DFT results

Tl4H2SeSBr2 (Pm, monoclinic)
functional: r2SCAN meta-GGA
heat of formation: -0.59 eV per atom